Pb2PaO4Cl [P4/mmm] was studied in r²SCAN, where its electronic permittivity equals 5.57, its lowest optical vibration equals 45 cm⁻¹ and its highest vibration at Γ, with the longitudinal shift equals 582 cm⁻¹.
Pb2BrCl3 [R3m] was studied in r²SCAN, where its electronic permittivity equals 4.49.
Li2B4O7 [I41cd] was studied in r²SCAN, where its electronic permittivity equals 2.56.
Within r²SCAN, NaGaO2 [I-42d] is found to have an electronic permittivity of 2.95, a lowest optical vibration at Γ of 144 cm⁻¹, a highest vibration at Γ, with the longitudinal shift of 756 cm⁻¹ and a mean frequency of the polar vibrations of 228 cm⁻¹.
Within r²SCAN, Ca2ZnN2 [I4/mmm] is found to have an electronic permittivity of 5.73, a lowest optical vibration at Γ of 163 cm⁻¹, a highest vibration at Γ, with the longitudinal shift of 794 cm⁻¹ and a mean frequency of the polar vibrations of 255 cm⁻¹.
CsSb(OH)4 [C2] was studied in HSE06, where its electronic permittivity equals 2.75, its lowest optical vibration at Γ equals 42 cm⁻¹ and its highest vibration at Γ, with the longitudinal shift equals 3730 cm⁻¹.
Within r²SCAN, Cs2AgCuI4 [P-4m2] is found to have an electronic permittivity of 4.03.
NaTl2ScF6 [Fm-3m] was studied in r²SCAN, where its electronic permittivity equals 2.88, its lowest optical vibration equals 41 cm⁻¹ and its top vibration frequency equals 529 cm⁻¹.
Within r²SCAN, IrSbAs [P21/c] is found to have an electronic permittivity of 21.82, a lowest optical vibration at Γ of 81 cm⁻¹ and a top vibration frequency of 255 cm⁻¹.
LiBO2 [C2] was studied in r²SCAN, where its electronic permittivity equals 2.73, its lowest optical vibration at Γ equals 149 cm⁻¹, its highest vibration at Γ, with the longitudinal shift equals 1516 cm⁻¹, its total width of the hyperbolic ranges equals 846 cm⁻¹ and its lowest polar vibration equals 149 cm⁻¹.
Within r²SCAN, CsLuF4 [Cmcm] is found to have an electronic permittivity of 2.10.
Within r²SCAN, Rb2W4O13 [P6] is found to have an electronic permittivity of 4.43, a lowest optical vibration at Γ of 33 cm⁻¹, a highest vibration at Γ, with the longitudinal shift of 990 cm⁻¹ and a mean frequency of the polar vibrations of 110 cm⁻¹.
ScAlO3 [R3c] was studied in r²SCAN, where its electronic permittivity equals 3.90, its lowest optical vibration at Γ equals 242 cm⁻¹, its highest vibration at Γ, with the longitudinal shift equals 803 cm⁻¹ and its mean frequency of the polar vibrations equals 352 cm⁻¹.
reedmergnerite (NaSi3BO8) was studied in r²SCAN, where its electronic permittivity equals 2.47.
Within r²SCAN, CsTaF6 [R-3] is found to have an electronic permittivity of 2.14, a lowest optical vibration at Γ of 64 cm⁻¹ and a highest vibration at Γ, with the longitudinal shift of 684 cm⁻¹.
SiP2O7 [P63/m] was studied in r²SCAN, where its electronic permittivity equals 2.51, its lowest optical vibration equals 96 cm⁻¹, its highest vibration at Γ, with the longitudinal shift equals 1292 cm⁻¹ and its polar coupling factor 1/ε∞ − 1/ε0 equals 0.226.
LiZnI7 [P1] was studied in r²SCAN, where its electronic permittivity equals 4.91, its lowest optical vibration at Γ equals 18 cm⁻¹ and its highest vibration at Γ, with the longitudinal shift equals 239 cm⁻¹.
Within r²SCAN, Rb3TlF6 [P21/c] is found to have an electronic permittivity of 2.13, a lowest optical vibration at Γ of 29 cm⁻¹ and a highest vibration at Γ, with the longitudinal shift of 449 cm⁻¹.
LiSbTe2 [R-3m] was studied in HSE06+D3, where its electronic permittivity equals 18.70, its lowest optical vibration at Γ equals 49 cm⁻¹ and its highest vibration at Γ, with the longitudinal shift equals 294 cm⁻¹.
Within r²SCAN, HgGaBSe4 [Pc] is found to have an electronic permittivity of 8.23.
LiZnI5 [Cm] was studied in r²SCAN, where its electronic permittivity equals 3.88, its lowest optical vibration at Γ equals -14 cm⁻¹ and its highest vibration at Γ, with the longitudinal shift equals 372 cm⁻¹.
cubic Mg2Ge was studied in r²SCAN, where its electronic permittivity equals 12.93. Experimentally, it has an electronic permittivity of 13.9.
Pb(SCN)2 [C2/c] was studied in r²SCAN, where its electronic permittivity equals 4.97, its lowest optical vibration at Γ equals 31 cm⁻¹ and its highest vibration at Γ, with the longitudinal shift equals 2107 cm⁻¹.
Within r²SCAN, NaLiAs2Te4 [R-3m] is found to have an electronic permittivity of 18.32.